{"compound": "CsRbSnF₆", "space_group": "P3m1", "system": "(11-20) surface plane, 12.4 Å film", "method": "DFT (PBEsol)", "E_surf [J/m2]": 0.25}
{"compound": "ZrTi₇N₄", "space_group": "Amm2", "system": "(010) surface plane, 10.5 Å film", "method": "DFT (PBE)", "E_surf [J/m2]": 2.26}
{"compound": "eta2-AlCu", "space_group": "C2/m", "system": "(100) surface, 13.7 Å film", "method": "EAM (force field)", "E_surf [J/m2]": 1.19}
{"compound": "CoSn2", "space_group": "I4/mcm", "system": "(101) surface, 4.1 Å film", "method": "PET-OMat-S (machine-learned potential)", "E_surf [J/m2]": 0.72}
{"compound": "Mg₄PBr₅", "space_group": "P-62m", "system": "(10-10) surface plane, 13.6 Å film", "method": "r2SCAN+rVV10", "remark": "doubtful: it includes the strain energy of another functional's geometry", "E_surf [J/m2]": 0.21}
{"compound": "BaSnO₂", "space_group": "P2₁/c", "system": "(010) surface plane, 16.4 Å film", "method": "DFT (PBE)", "E_surf [J/m2]": 0.28}
{"compound": "rutile GeO₂", "system": "(101) surface plane, 7.2 Å film", "method": "DFT (PBEsol)", "remark": "doubtful: it includes the strain energy of another functional's geometry", "E_surf [J/m2]": 1.65}
{"compound": "MoN", "space_group": "P63/mmc", "system": "(11-20) surface, 7.0 Å film", "method": "PET-OMat-S (machine-learned potential)", "E_surf [J/m2]": 2.08}